Al5CuIrMo in P3m1 / PET-OMat-S (machine-learned potential) / compression modulus 133 GPa
Rb2Sn2PBi in P3m1 / PBEsol / compression modulus 25 GPa